crystal, space group, system, experimental value, method, remark, result
orthorhombic Y3TiN4, "Cmmm, No. 65", -, -, rev-vdW-DF2, -, density of electronic states g(E) within roughly 0.2 eV on either side of the Fermi level 0.203 states/eV per atom
rhombohedral NbRu3Si4, "R3, No. 146", -, -, HISS, -, density of electronic states g(E) within roughly 0.2 eV on either side of the Fermi level 0.421 states/eV per atom
hexagonal YPt6B2, "P6/mmm, No. 191", -, -, optB86b-vdW, -, density of electronic states g(E) within roughly 0.2 eV on either side of the Fermi level 0.291 states/eV per atom
orthorhombic CuSi, "Immm, No. 71", under 10 GPa, -, GAM, -, density of electronic states g(E) within roughly 0.2 eV on either side of the Fermi level 0.248 states/eV per atom
BaNi3, R-3m, +2% uniaxial strain along [0001], -, PBEsol, -, "density of electronic states g(E) within roughly 0.2 eV on either side of the Fermi level 0.950 states/eV per atom; average electron speed at the Fermi level 2.706 10⁵ m/s; strain energy 2.897 meV per atom; uniaxial stress (+ tensile, − compressive) 2.449 GPa"
D022 VPt3, -, +3% isotropic strain within the (100) plane, "unstrained VPt3 (phase not stated): ordered moment 1 μB (for V, 1.7 K, atomically ordered)", LDA+SOC, -, density of electronic states g(E) within roughly 0.2 eV on either side of the Fermi level 1.012 states/eV per atom; largest atomic spin magnetic moment 0.397 μB; maximum absolute local orbital moment 0.042 μB
cubic CaMgAgY, "F-43m, No. 216", -, -, WC, -, density of electronic states g(E) within roughly 0.2 eV on either side of the Fermi level 0.736 states/eV per atom; average electron speed at the Fermi level 3.981 10⁵ m/s
tetragonal Al2WMo, "P4mm, No. 99", -, -, HSEsol, -, density of electronic states g(E) within roughly 0.2 eV on either side of the Fermi level 0.312 states/eV per atom; average electron speed at the Fermi level 6.409 10⁵ m/s
HfTa3Nb4, P4/mmm, -, -, HSE06, -, density of electronic states g(E) within roughly 0.2 eV on either side of the Fermi level 1.241 states/eV per atom
hexagonal NiNbP2, "P6_3/mmc, No. 194", cell parameters taken from NiMoP2, -, HSE06, -, density of electronic states g(E) within roughly 0.2 eV on either side of the Fermi level 0.290 states/eV per atom
V3Ru, Pm-3n, -, -, mBEEF, "doubtful: the average over energy may be far from the value at the Fermi level itself, and can even change the other way", density of electronic states g(E) within roughly 0.2 eV on either side of the Fermi level 0.796 states/eV per atom
tetragonal NbWMo2, "P4/mmm, No. 123", -, -, rSCAN, -, density of electronic states g(E) within roughly 0.2 eV on either side of the Fermi level 0.464 states/eV per atom; average electron speed at the Fermi level 7.505 10⁵ m/s